Simulation summary

DD-PBE0 on HSE06 geometries predicts that the As_Si–Zr_Si center in α-quartz SiO2 in P3221 (charge 0, spin 1/2, about C1 symmetry, nucleus: Zr with 5 O at 1.92 to 2.84 Å, part of the defect, 3.25 Å from the atom with the most spin) (remark: this charge is never the stable one; the isotropic part lacks core polarization) has an axial ⁹¹Zr hyperfine coupling b (A∥ = a + 2b) of -0.19 MHz.
RPBE on r²SCAN geometries gives vacancy-assisted Ag migration in NbN in P-6m2 (Nb-site species + V_Nb pair, chemical-potential range cut off by elemental precipitation or spontaneous vacancies, stability against other compounds not imposed) (remark: the same calculation in r2SCAN missed its lab check; diffusion in real samples may be far faster) an activation energy of diffusion with equilibrium vacancies (Nb-rich) of 5.19 eV and an activation energy of diffusion with equilibrium vacancies (N-rich) of 3.28 eV.